Computed values

Formula, System, Theory, Remark, ¹¹⁵In quadrupolar coupling constant C_Q [MHz]
amorphous InGaZnO4, "In atom (bonded to 5 O at 2.06 to 2.28 Å), defect-free, quenched sample 1", LAK on r²SCAN geometries, "such values missed their lab check, which had only other elements; a learned potential made the glass", -172